crystal & system & functional & remark & result \\
\hline
the gas-phase ligand exchange RhH2F4 + BH3 → RhH3F3 + BH2F & - & ωB97X-D3(BJ) & a species has a lower, rearranged form; a species is a high-lying quartet, not what would really form & entropy of reaction at 298 K and 1 bar 19.9 J/(mol K); ΔZPE_rxn 10.2 kJ mol⁻¹ \\
gas-phase formation of Rh(CH$_{3}$)F$_{5}$ and In(CH$_{3}$)$_{2}$F from RhF$_{6}$ and In(CH$_{3}$)$_{3}$ via ligand exchange & - & ωB97X-D3(BJ) & a species has a lower, rearranged form; a species is a high-lying quartet, not what would really form & entropy of reaction at 298 K and 1 bar 28.6 J/(mol K); ΔZPE_rxn 1.2 kJ mol⁻¹ \\
gas-phase reaction MoOF4 + Si(NH2)4 → Mo(NHSi(NH2)3)(OH)F4 & second reactant: a molecular model of an amino group; surface modeled: silicon nitride & ωB97X-D3(BJ) & the new group bends back onto the metal, which a surface may not allow; a species has a lower, rearranged form & entropy of reaction at 298 K and 1 bar -180.0 J/(mol K); ΔZPE_rxn 11.7 kJ mol⁻¹ \\
gas-phase reaction SiCl(CH$_{3}$)(NH$_{2}$)$_{2}$ + NH$_{3}$ → SiCl(NH$_{2}$)$_{3}$ + CH$_{4}$ & - & ωB97X-D3(BJ) & - & entropy of reaction at 298 K and 1 bar -18.2 J/(mol K); ΔZPE_rxn 0.7 kJ mol⁻¹ \\
gas-phase abstraction reaction Al(CH$_{3}$CH(CH$_{3}$)O)(CH$_{3}$)$_{2}$ + O → Al(CH$_{3}$CH(CH$_{2}$)O)(CH$_{3}$)$_{2}$ + OH & - & ωB97X-D3(BJ) & - & entropy of reaction at 298 K and 1 bar 22.9 J/(mol K); ΔZPE_rxn -16.9 kJ mol⁻¹ \\
abstraction Si(OCH$_{3}$)$_{4}$(g) + NH$_{2}$(g) → Si(OCH$_{2}$)(OCH$_{3}$)$_{3}$(g) + NH$_{3}$(g) & - & ωB97X-D3(BJ) & - & entropy of reaction at 298 K and 1 bar 13.5 J/(mol K); ΔZPE_rxn 2.3 kJ mol⁻¹ \\
gas-phase abstraction Sc(Me-amd)3 + H → Sc(CH3NC(CH2)NCH3)(Me-amd)2 + H2 & Me-amd: N,N'-dimethylacetamidinate & ωB97X-D3(BJ) & - & entropy of reaction at 298 K and 1 bar 35.0 J/(mol K); ΔZPE_rxn -11.7 kJ mol⁻¹ \\
Co(CH$_{2}$CHCH$_{2}$)(CO)$_{2}$ + CH$_{3}$OH → CoH(CH$_{2}$CHCH$_{2}$)(CH$_{3}$O)(CO)$_{2}$ (gas phase, oxidative addition) & - & ωB97X-D3(BJ) & a species has a lower, rearranged form; the path may end in a higher isomer of the product & entropy of reaction at 298 K and 1 bar -174.0 J/(mol K); ΔZPE_rxn 0.3 kJ mol⁻¹ \\
abstraction MoI$_{4}$(g) + SiCl$_{3}$(g) → MoI$_{3}$(g) + SiCl$_{3}$I(g) & - & ωB97X-D3(BJ) & - & entropy of reaction at 298 K and 1 bar 8.3 J/(mol K); ΔZPE_rxn 1.7 kJ mol⁻¹ \\
gas-phase formation of HfHF$_{3}$ and GeH$_{3}$F from HfF$_{4}$ and GeH$_{4}$ via ligand exchange & - & ωB97X-D3(BJ) & - & entropy of reaction at 298 K and 1 bar 25.2 J/(mol K); ΔZPE_rxn -0.3 kJ mol⁻¹ \\
gas-phase reaction Pt(CH$_{3}$)$_{2}$(CO)$_{2}$ + CH$_{3}$CH$_{2}$OH → Pt(CH$_{3}$CH$_{2}$O)(CH$_{3}$)(CO)$_{2}$ + CH$_{4}$ & - & ωB97X-D3(BJ) & - & entropy of reaction at 298 K and 1 bar -43.6 J/(mol K); ΔZPE_rxn -2.5 kJ mol⁻¹ \\
gas-phase formation of W(CH$_{3}$)$_{4}$Cl$_{2}$ and Al(CH$_{3}$)$_{2}$Cl from W(CH$_{3}$)$_{3}$Cl$_{3}$ and Al(CH$_{3}$)$_{3}$ via ligand exchange & - & ωB97X-D3(BJ) & - & entropy of reaction at 298 K and 1 bar -5.1 J/(mol K); ΔZPE_rxn 4.8 kJ mol⁻¹ \\
the gas-phase oxidative addition Rh(Me-amd)(CO)2 + SiH2Cl2 → RhH(Me-amd)(SiHCl2)(CO)2 & Me-amd: N,N'-dimethylacetamidinate & ωB97X-D3(BJ) & - & entropy of reaction at 298 K and 1 bar -173.9 J/(mol K); ΔZPE_rxn 2.9 kJ mol⁻¹ \\
the gas-phase abstraction SnCl4 + GeH3 → SnCl3 + GeH3Cl & - & ωB97X-D3(BJ) & - & entropy of reaction at 298 K and 1 bar 18.4 J/(mol K); ΔZPE_rxn 7.4 kJ mol⁻¹ \\
gas-phase ligand exchange Cu(Me-amd) + BH3 → CuH + BH2N(C(CH3)(NCH3))(CH3) & Me-amd: N,N'-dimethylacetamidinate & ωB97X-D3(BJ) & - & entropy of reaction at 298 K and 1 bar -11.7 J/(mol K) \\
abstraction Ti(CH$_{3}$)Cl$_{3}$(g) + CH$_{3}$(g) → Ti(CH$_{2}$)Cl$_{3}$(g) + CH$_{4}$(g) & - & ωB97X-D3(BJ) & - & entropy of reaction at 298 K and 1 bar 17.6 J/(mol K); ΔZPE_rxn 5.5 kJ mol⁻¹ \\